Formula, System, Theory, Intrinsic atomic orbital charge on Fe [e], Intrinsic atomic orbital charge on the triethylenetetramine ligand [e], Mean intrinsic atomic orbital charge per water ligand [e], Intrinsic atomic orbital charge on the hydroxide ligand [e], Intrinsic atomic orbital charge on the most positive H [e], Spin population on Fe
[Fe(C6H19N4)(OH)(H2O)2]3+ (solvent: water), "distorted octahedral, sextet, ligand bound by 3 amine N, protonated at amine N; ligand, in any protonation state: triethylenetetramine", ωB97M-V/SMD//B3LYP-D4 with no outer waters, 1.85, 1.45, 0.12, -0.55, 0.445, 4.29